Computed values

compound	functional	remark	result
amorphous Sb14In7Ge5Se74	r2SCAN+rVV10	a learned potential made the glass	density ρ 4.814 g/cc; Young's modulus of elasticity 18.548 GPa; average coordination number Z 2.607; mean bond distance 2.547 Å; E_form -0.157 eV per atom
germanium-arsenic-selenium glass (42 at.% Ge, 28 at.% As and 30 at.% Se)	r2SCAN+rVV10	a learned potential made the glass; this method failed its lab check; its conductivities tend to be low	κAF(100 K) 0.189 W/(m·K); κAF(150 K) 0.204 W/(m·K); κAF(200 K) 0.211 W/(m·K); κAF(250 K) 0.214 W/(m·K); κAF(400 K) 0.218 W/(m·K); κAF(500 K) 0.219 W/(m·K)
germanium-antimony-sulfur glass (30 at.% Ge, 33 at.% Sb and 37 at.% S)	r2SCAN+rVV10	a learned potential made the glass	harmonic phonon specific heat at 100 K 0.217 kJ/(kg K); harmonic phonon specific heat at 150 K 0.266 kJ/(kg K); harmonic phonon specific heat at 200 K 0.292 kJ/(kg K); harmonic phonon specific heat at 250 K 0.306 kJ/(kg K); harmonic phonon specific heat at 300 K 0.315 kJ/(kg K); harmonic phonon specific heat at 400 K 0.324 kJ/(kg K)
tungsten-titanium glass (72 at.% W and 28 at.% Ti)	r²SCAN	a learned potential made the glass	density ρ 14.650 g/cc; average coordination number Z 12.832; mean bond distance 2.894 Å; E_form 0.281 eV per atom
amorphous W90Si10	r²SCAN	a learned potential made the glass; some cells are partly ordered; this method failed its lab check	total thermal conductivity at 300 K 5.32 W/(m·K); electronic contribution to the thermal conductivity at 300 K 4.74 W/(m·K); phonon thermal conductivity at 300 K 0.59 W/(m·K)
Zr-La-Ta-O glass (cation ratio Zr:La:Ta = 67:25:8)	r2SCAN+rVV10	a learned potential made the glass	harmonic phonon specific heat at 100 K 0.167 kJ/(kg K); harmonic phonon specific heat at 150 K 0.254 kJ/(kg K); harmonic phonon specific heat at 200 K 0.320 kJ/(kg K); harmonic phonon specific heat at 250 K 0.367 kJ/(kg K); harmonic phonon specific heat at 300 K 0.401 kJ/(kg K); harmonic phonon specific heat at 400 K 0.443 kJ/(kg K)
B0.389C0.284N0.326:H glass (5 at.% H, ρ = 2.925 g/cm³)	r2SCAN+rVV10	a learned potential made the glass; the glass is under strong stress; this method failed its lab check; its conductivities tend to be low	κAF(600 K) 2.96 W/(m·K)
amorphous Ni80Si20	r²SCAN	a learned potential made the glass; some cells are partly ordered	harmonic phonon specific heat at 500 K 0.456 kJ/(kg K); harmonic phonon specific heat at 600 K 0.462 kJ/(kg K)
amorphous Si79Ca21 oxide	r2SCAN with HSE06's shift	a learned potential made the glass	calculated Tauc bandgap Eg 6.977 eV; index of refraction at 633 nm 1.531
Zr-La-Si-O glass (cation ratio Zr:La:Si = 50:38:12)	r2SCAN+rVV10	a learned potential made the glass	harmonic phonon specific heat at 500 K 0.481 kJ/(kg K); harmonic phonon specific heat at 600 K 0.496 kJ/(kg K)
iron-tantalum-boron-phosphorus glass (60 at.% Fe, 6 at.% Ta, 10 at.% B and 24 at.% P)	r²SCAN	a learned potential made the glass	harmonic phonon specific heat at 500 K 0.447 kJ/(kg K); harmonic phonon specific heat at 600 K 0.454 kJ/(kg K)
Si27.2Al12.2O36.4N24.2 glass	r2SCAN+rVV10	a learned potential made the glass	harmonic phonon specific heat at 100 K 0.206 kJ/(kg K); harmonic phonon specific heat at 150 K 0.365 kJ/(kg K); harmonic phonon specific heat at 200 K 0.507 kJ/(kg K); harmonic phonon specific heat at 250 K 0.628 kJ/(kg K); harmonic phonon specific heat at 300 K 0.729 kJ/(kg K); harmonic phonon specific heat at 400 K 0.878 kJ/(kg K)
iron-nickel-molybdenum-silicon-boron glass (68 at.% Fe, 10 at.% Ni, 4 at.% Mo, 2 at.% Si and 16 at.% B)	r²SCAN	a learned potential made the glass	density ρ 7.61 g/cc
indium-sulfur glass (15 at.% In and 85 at.% S)	r2SCAN+rVV10	a learned potential made the glass; its conductivities tend to be high	Cahill-Watson-Pohl minimum thermal conductivity at T = 300 K 0.33 W/(m·K); high-temperature minimum thermal conductivity (Cahill model) 0.34 W/(m·K); speed of sound (longitudinal) 2.65 km/s; shear-wave velocity VS 1.40 km/s
Al-Si-Zr-O glass (cation ratio Al:Si:Zr = 58:24:18)	r²SCAN	a learned potential made the glass	static dielectric constant ε0 9.024
amorphous Zr54La31Hf15 oxide	r2SCAN+rVV10	a learned potential made the glass; this method failed its lab check; its conductivities tend to be low	κAF(600 K) 0.976 W/(m·K)
C:H glass (9 at.% H, ρ = 2.639 g/cm³)	r2SCAN+rVV10	a learned potential made the glass	Cahill-Watson-Pohl minimum thermal conductivity at T = 300 K 1.9 W/(m·K); high-temperature minimum thermal conductivity (Cahill model) 4.6 W/(m·K); speed of sound (longitudinal) 13.6 km/s; shear-wave velocity VS 8.09 km/s
Ti-Pb-O glass (cation ratio Ti:Pb = 73:27)	r2SCAN+rVV10	a learned potential made the glass	harmonic phonon specific heat at 500 K 0.512 kJ/(kg K); harmonic phonon specific heat at 600 K 0.529 kJ/(kg K)
Al-Si-P-O glass (cation ratio Al:Si:P = 57:36:7)	r2SCAN+rVV10	a learned potential made the glass	electronic dielectric constant εel 2.42; static dielectric constant ε0 5.54
Hf-Si-Al-O glass (cation ratio Hf:Si:Al = 74:19:7)	r2SCAN+rVV10	a learned potential made the glass	harmonic phonon specific heat at 100 K 0.128 kJ/(kg K); harmonic phonon specific heat at 150 K 0.191 kJ/(kg K); harmonic phonon specific heat at 200 K 0.242 kJ/(kg K); harmonic phonon specific heat at 250 K 0.281 kJ/(kg K); harmonic phonon specific heat at 300 K 0.311 kJ/(kg K); harmonic phonon specific heat at 400 K 0.352 kJ/(kg K)
amorphous Si70B30 oxynitride with 43% N	r2SCAN+rVV10	a learned potential made the glass	electronic dielectric constant εel 2.91; static dielectric constant ε0 5.52
La-Si-O glass (cation ratio La:Si = 65:35)	a learned potential	-	density ρ 5.152 g/cc; atomic density 65.370 atoms/nm³; average cation coordination number 6.098
amorphous Zr42Al30Hf28 oxynitride with 10% N	r2SCAN+rVV10	a learned potential made the glass	harmonic phonon specific heat at 500 K 0.486 kJ/(kg K); harmonic phonon specific heat at 600 K 0.505 kJ/(kg K)
amorphous Al50Ta50 oxide	r2SCAN+rVV10	a learned potential made the glass	harmonic phonon specific heat at 100 K 0.144 kJ/(kg K); harmonic phonon specific heat at 150 K 0.224 kJ/(kg K); harmonic phonon specific heat at 200 K 0.290 kJ/(kg K); harmonic phonon specific heat at 250 K 0.342 kJ/(kg K); harmonic phonon specific heat at 300 K 0.383 kJ/(kg K); harmonic phonon specific heat at 400 K 0.438 kJ/(kg K)
Si-Sr-Al-O glass (cation ratio Si:Sr:Al = 62:32:6)	r2SCAN+rVV10	a learned potential made the glass	electronic dielectric constant εel 2.51; static dielectric constant ε0 7.32
Al-Y-Sr-O glass (cation ratio Al:Y:Sr = 62:25:13)	r2SCAN+rVV10	a learned potential made the glass; this method failed its lab check; its conductivities tend to be low	κAF(600 K) 1.11 W/(m·K)
Al28.9Si12.4O39.9N18.8 glass	r2SCAN+rVV10	a learned potential made the glass; this method failed its lab check; its conductivities tend to be low	κAF(600 K) 1.76 W/(m·K)
amorphous Sb36Ge24Te40	r2SCAN with HSE06's shift	a learned potential made the glass; this method failed a lab check: Tauc gap, between like materials	calculated Tauc bandgap Eg 0.327 eV
B-Si-P-Al-O glass (cation ratio B:Si:P:Al = 46:26:18:10)	r2SCAN with HSE06's shift	a learned potential made the glass	calculated Tauc bandgap Eg 7.626 eV; index of refraction at 633 nm 1.497
Hf-Al-La-Si-O glass (cation ratio Hf:Al:La:Si = 46:44:5:5)	r2SCAN+rVV10	a learned potential made the glass; this method failed its lab check; its conductivities tend to be low	κAF(600 K) 1.01 W/(m·K)
amorphous Hf95Ge5 oxide	r2SCAN+rVV10	a learned potential made the glass	density ρ 9.23 g/cc
amorphous Si85H8C7 at 2.114 g/cm³	r2SCAN+rVV10	a learned potential made the glass	harmonic phonon specific heat at 100 K 0.304 kJ/(kg K); harmonic phonon specific heat at 150 K 0.479 kJ/(kg K); harmonic phonon specific heat at 200 K 0.608 kJ/(kg K); harmonic phonon specific heat at 250 K 0.698 kJ/(kg K); harmonic phonon specific heat at 300 K 0.761 kJ/(kg K); harmonic phonon specific heat at 400 K 0.840 kJ/(kg K)